Within r2SCAN+rVV10, 2L ZnCl$_2$ (CdI$_2$-type) in antiparallel AbC AcB stacking (sites labeled bottom to top, uppercase for anions and lowercase for cations) is found to have an interlayer spacing between the facing atomic planes of 3.094 Å and an interlayer breathing mode of rigid layers of 36.9 cm-1. Within LDA, bilayer CdBr$_2$ (antiparallel, AbC AcB stacking) (sites labeled bottom to top, uppercase for anions and lowercase for cations) (remark: not checked against measurements) is found to have an interlayer spacing between the facing atomic planes of 3.024 Å, an electrostatic potential step (vacuum above minus below) of 4.8 mV, an interlayer shear mode of rigid layers of 13.6 cm-1, an interlayer breathing mode of rigid layers of 26.8 cm-1 and a mean electrostatic potential at the upper layer's atoms minus the lower's of 5.3 mV. a bilayer of BiTeCl (Cl-Bi-Te from the bottom) on BiTeCl (Te-Bi-Cl from the bottom) in AbC AcB stacking (sites labeled bottom to top, uppercase for anions and lowercase for cations) was studied in optB86b-vdW (remark: not checked against measurements; sensitive to the choice of valence shells), where its interlayer spacing between the facing atomic planes equals 2.677 Å. a stack of two MoSSe monolayers with opposing dipoles (Se-Mo-S/S-Mo-Se) in the AbA BcB arrangement (compressive normal stress of 8 GPa across the layers, letters run bottom to top, capital letters denote anions) was studied in LDA (remark: not checked against measurements), where its interlayer spacing between the facing atomic planes equals 2.419 Å, its electrostatic potential step (vacuum above minus below) equals -182.6 mV, its interlayer shear mode of rigid layers equals 39.9 cm-1, its interlayer breathing mode of rigid layers equals 69.1 cm-1, its splitting of the top two valence bands at K equals 200 meV and its mean electrostatic potential at the upper layer's atoms minus the lower's equals -178.0 mV.